Calculated properties

baddeleyite (ZrO2), nearest-neighbor Nb_Zr–F_i pair by HSE06 hybrid DFT (remark: Nb_Zr–F_i can rearrange into a lower defect; the host may rearrange around F_i(0); F_i can rearrange into a lower defect) => association energy for Nb_Zr¹⁺ + F_i⁰ -> (Nb_Zr-F_i)¹⁺ (positive means attraction) -0.03 eV